According to r²SCAN, the (10-11) intermetallic HfTiFe₃Ga surface (R3m) has an E_surf of 2.25 J m-2.
According to r²SCAN, the (111) surface of CoGa3 (P42/mnm) (no spin) has an E_surf of 1.06 J m-2.
At the r2SCAN+rVV10 level, the (10-14) LiBaLaTeO₆ surface (R3) shows an E_surf of 1.08 J m-2.
At the r2SCAN+rVV10 level, the (1 0 1) surface of rubidium zirconium fluoride Rb₅Zr₄F₂₁ (P2₁) shows an E_surf of 0.35 J m-2.
At the r²SCAN level, the (102) surface of Ag2ZnI4 (I-4) shows an E_surf of 0.16 J m-2.
At the r²SCAN level, the (1 1 1) cubic dititanium carbide surface shows an E_surf of 2.47 J m-2.
According to r2SCAN+rVV10, the (01-12) surface of gold tin sulfide Au₂Sn₃S₄ (R-3m) (remark: perhaps lowered by a distortion) has an E_surf of 0.24 J m-2.
At the r2SCAN+rVV10 level, the (0 0 1) CrNCl surface (Pmmn) shows an E_surf of 0.13 J m-2.
At the r²SCAN level, the (01-11) surface of lithium calcium iron nitride LiCaFeN₂ (P3m1) (remark: may be polar) shows an E_surf of 0.87 J m-2.
At the r²SCAN level, the (1 1 1) Ta₂BC surface (Cmcm) shows an E_surf of 2.27 J m-2.
At the r²SCAN level, the (0001) Li₂Hf₂RhPtAlSn surface (R3m) (remark: may be polar) shows an E_surf of 1.59 J m-2.
According to r²SCAN, the (01-18) surface of BaCa2MnPHF4 (R3m) has an E_surf of 0.72 J m-2.